{"formula": "CaF2", "sg": "Fm-3m", "case": "Ge migration by the interstitial mechanism, fluorite-type, charge +2", "xc": "r2SCAN", "remark": "r2SCAN's barrier changed by -0.34 eV from the smaller supercell to the larger, so it may not be converged in the cell's size", "migration barrier (in all three dimensions) [eV]": 2.00}